- YRuPdSi2 [I-4m2]: DFT (PBEsol) density of states N(E) averaged over approximately EF ± 0.2 eV 0.448 states/eV per atom, arithmetic mean of the Voigt and Reuss shear moduli 90.98 GPa, Young's modulus (Voigt–Reuss–Hill average) 229.8 GPa, second-order elastic constant C11 260.5 GPa, second-order elastic constant C12 126.6 GPa, second-order elastic constant C13 101.4 GPa
- ScZnCoGa [F-43m]: HSE06 hybrid DFT computed bandgap 0.00 eV
- Ga2AlPSb2 [P3m1]: HSE06 hybrid DFT computed bandgap 0.78 eV
- AlB5N6 [P3m1], biaxial ε∥ = +2.25%, (0001) plane: DFT (PBEsol) strain-induced change in total energy 16.65 meV/atom, mean in-plane stress σ∥ (positive = tensile) 17.31 GPa